DFT results

melt-quenched amorphous SnSe (atomic ratio Sn:Se = 7:93) was studied in r²SCAN+rVV10 (remark: a learned potential made the glass), where its average Born effective charge of Se equals -0.22 e and its average Born effective charge of Sn equals 2.89 e.
Within r²SCAN+rVV10, melt-quenched amorphous GaGeAsSe (atomic ratio Ga:Ge:As:Se = 20:25:6:49) (remark: a learned potential made the glass) is found to have an average Born effective charge of As of -0.67 e, an average Born effective charge of Ga of 2.51 e, an average Born effective charge of Ge of 1.93 e and an average Born effective charge of Se of -1.91 e.
Within r²SCAN+rVV10, melt-quenched amorphous SnAsSe (atomic ratio Sn:As:Se = 7:25:68) (remark: a learned potential made the glass) is found to have an average Born effective charge of As of 1.72 e, an average Born effective charge of Se of -0.94 e and an average Born effective charge of Sn of 3.03 e.
Within r²SCAN+rVV10, melt-quenched amorphous Si–B–O–N (26.9 at.% Si, 15.1 at.% B, 20.9 at.% O and 37.1 at.% N) (remark: a learned potential made the glass) is found to have an average Born effective charge of B of 2.06 e, an average Born effective charge of N of -2.17 e, an average Born effective charge of O of -1.82 e and an average Born effective charge of Si of 3.26 e.
Within r²SCAN+rVV10, amorphous La59Ti41 oxide (remark: a learned potential made the glass) is found to have an average Born effective charge of La of 4.24 e, an average Born effective charge of O of -2.53 e and an average Born effective charge of Ti of 4.41 e.
Within r²SCAN+rVV10, melt-quenched amorphous In–Mg–Ge–O (27.7 at.% In, 12.2 at.% Mg, 2.1 at.% Ge and 58 at.% O) (remark: a learned potential made the glass) is found to have an average Born effective charge of Ge of 3.33 e, an average Born effective charge of In of 3.17 e, an average Born effective charge of Mg of 2.06 e and an average Born effective charge of O of -2.07 e.
melt-quenched amorphous Al–La–Hf–O (17.8 at.% Al, 14.7 at.% La, 6.2 at.% Hf and 61.2 at.% O) was studied in r²SCAN+rVV10 (remark: a learned potential made the glass), where its average Born effective charge of Al equals 2.74 e, its average Born effective charge of Hf equals 4.60 e, its average Born effective charge of La equals 4.04 e and its average Born effective charge of O equals -2.23 e.
Within r²SCAN+rVV10, amorphous Ba10Te90 oxide (remark: a learned potential made the glass) is found to have an average Born effective charge of Ba of 2.93 e, an average Born effective charge of O of -2.18 e and an average Born effective charge of Te of 4.28 e.